Q: What does r²SCAN+rVV10 with HSE06 band edges give for tetragonal HfO2(101) with a Sn(110) overlayer (remark: this method failed a lab check: a barrier's change between two metals on one substrate)?
A: The ΦBn is 2.34 eV and the ΦBp is 3.96 eV.

Task: estimate the r²SCAN with HSE06 band edges result for an α-FeSi2/Si(110) stack, with segregated Bi (remark: this method failed its lab check).
Answer: ΦBn 0.25 eV and ΦBp 0.87 eV

Task: estimate the r²SCAN with HSE06 band edges result for a TaRh3/β-Ga2O3(100) stack (remark: this method failed its lab check).
Answer: ΦBn 0.63 eV and ΦBp 3.56 eV

Task: estimate the r²SCAN+rVV10 with HSE06 band edges result for monolayer GeSe on Pt(110) (remark: the sheet didn't stay whole; this method failed a lab check: a barrier's change between two contacts, against spectra).
Answer: ΦBn 0.893 eV and ΦBp 0.977 eV

Q: What does r²SCAN+rVV10 with HSE06 band edges give for MgO(100) with a ScS(100) overlayer (remark: this method failed a lab check: a barrier's change between two metals on one substrate)?
A: The ΦBn is 2.19 eV and the ΦBp is 4.51 eV.

Task: estimate the r²SCAN with HSE06 band edges result for a CoGa/CdZnTe2(001) stack (remark: this method failed a lab check: a barrier's change between two contacts on one III–V crystal; this method failed a lab check: a barrier's change between two nitrides or other such compounds on Si or Ge).
Answer: ΦBn 0.39 eV and ΦBp 1.09 eV

Task: estimate the r²SCAN+rVV10 with HSE06 band edges result for Sr3Sn2O7(100) with an YZn(100) overlayer (remark: this method failed a lab check: a barrier's change between two metals on one substrate).
Answer: ΦBn -0.32 eV and ΦBp 4.45 eV

Task: estimate the r²SCAN with HSE06 band edges result for Hf2Au on InGaP2(110) (remark: this method failed its lab check).
Answer: ΦBn 0.82 eV and ΦBp 0.92 eV

Task: estimate the r²SCAN with hybrid band edges result for amorphous Y0.9Ga0.1O1.5 on 4H-SiC (remark: a learned potential made the glass; this method failed a lab check: barrier for electrons).
Answer: electron tunneling barrier -0.13 eV

Task: estimate the r²SCAN with HSE06 band edges result for a Nb3Pt/InAlP2(110) stack (remark: this method failed its lab check).
Answer: ΦBn 0.98 eV and ΦBp 1.25 eV

Task: estimate the r²SCAN with HSE06 band edges result for a Zr5Si3/Si(111) stack, with segregated Sn (remark: this method failed its lab check).
Answer: ΦBn 0.35 eV and ΦBp 0.77 eV

Q: What does r²SCAN with HSE06 band edges give for a ScGa/GaAs(110) stack (remark: this method failed its lab check)?
A: The ΦBn is 0.40 eV and the ΦBp is 0.83 eV.

Task: estimate the r²SCAN with HSE06 band edges result for a Mg/GaN(0001) stack (remark: this method failed its lab check).
Answer: ΦBn 1.28 eV and ΦBp 1.88 eV
When Mg on GaN is measured, the Schottky barrier for electrons is 0.77 eV (n-type, ion sputtered and annealed, XPS) and the Schottky barrier for holes is 1.92 eV (ion sputtered and annealed surface, XPS).

Q: What does r²SCAN+rVV10 with HSE06 band edges give for I4/mmm HfH2(112) on P-4m2 InGaP2(100) [zincblende (110)] (remark: this method failed a lab check: a barrier's change between two metals on one substrate)?
A: The ΦBn is 1.06 eV and the ΦBp is 0.72 eV.

Task: estimate the r²SCAN+rVV10 with HSE06 band edges result for an Ag(111) coating on Ta3N5(110).
Answer: ΦBn 0.35 eV

Task: estimate the r²SCAN+rVV10 with HSE06 band edges result for tetragonal HfO2(001) with a ScAl3(100) overlayer (remark: this method failed a lab check: a barrier's change between two metals on one substrate).
Answer: ΦBn 1.40 eV and ΦBp 4.91 eV